Q: What does rev-vdW-DF2 give for CdTa2Br6 (No. 12)?
A: The ΔEf is -0.88 eV per atom.

Task: estimate the GGA-PBEsol result for MoV5 (No. 164).
Answer: near-Fermi-level density of states (DOS, window half-width ≈ 0.2 eV) 1.439 states/eV per atom, VRH shear modulus G 47.94 GPa, Young's modulus E in the Hill approximation 133.7 GPa, elastic constant C11 269.5 GPa, elastic constant C12 172.9 GPa and elastic constant C13 191.9 GPa

Task: estimate the HSE06+D3 result for CO2 (Pa-3) (at 4 GPa).
Answer: a 5.229 Å, mass per unit volume 2.045 g cm⁻³, nearest-neighbor distance averaged over all atoms 1.159 Å, minimum first-shell distance around C 1.159 Å, maximum distance from C to its first-shell neighbors 1.159 Å and ΔV/V0 -21.30 %
Experimentally, CO2 (cubic, CO2 type, Pa-3) at ambient pressure has a = 5.575 Å (83 K). Experimentally, CO2 (dry ice, Pa-3) at ambient pressure has a density of 1560 kg/m³.

Task: estimate the MACE-MPA-0 (machine-learned potential) result for Hf2Pr2O5S2 (No. 139).
Answer: bulk modulus K 130 GPa